DFT results

HfCoPd2 (space group P4/mmm) / r2SCAN / Co NQCC (absolute value): 7.42 MHz / highest zero-field quadrupole resonance frequency of the Co nuclei: 1.59 MHz / EFG tensor eigenvalue V$_{zz}$ for Pd: -5.88 ×10²¹ V/m² / Pd-site field-gradient asymmetry parameter: 0.10 / Pd NQCC (absolute value): 93.8 MHz / highest zero-field quadrupole resonance frequency of the Pd nuclei: 28.1 MHz